GGA-PBEsol predicts that the band of the Si-O stretch of OH bonded to Si (mixed with the bend of OH bonded to Si; motion of the slab's own bonds; 5 modes per cell) at the reacting site before the step O-H* + GaMe3 → O-GaMe2* + CH4 on (101)-oriented alpha-cristobalite SiO2 with 4.9 Q3 Si-OH surface sites per nm² (cell area 1.6 nm²) has an avg. bond length (stretching bonds) of 1.641 Å.

HSE06 ΔSCF on r2SCAN+rVV10 geometries predicts that an O atom (bonded to Mo; accepting an H bond from O) of intact adsorbed MoO2Cl2 on hydroxylated monoclinic HfO2(001) surface (7.6 bridging OH/nm²) (adsorbed at a surface density of 0.95 × 10¹⁴ per cm²) (remark: not checked against measurements) has a chemical shift ΔEb of the oxygen 1s binding energy relative to oxygen bonded to molybdenum in MoO2Cl2 vapour of -1.77 eV.